Calculated properties

When the reaction O-SiH2I* + H2O2 → O-SiHI(OH)* + H2O (oxidant's insertion; following O-H* + SiH2I2 → O-SiH2I* + HI; the grafted Si is bonded to one O of the surface) on hydroxylated α-cristobalite SiO₂(101) (single silanols, 4.9 OH/nm²) (A_cell = 1.63 nm²) is calculated with transition-state theory on r²SCAN+rVV10 (remark: not checked against measurements; a lower path may exist; other bonds change too), the log10 surface reaction rate constant (s⁻¹, from the adsorbed state, 300 °C) is 7.9 and the log10 surface reaction rate constant (s⁻¹, from the adsorbed state, 400 °C) is 8.5.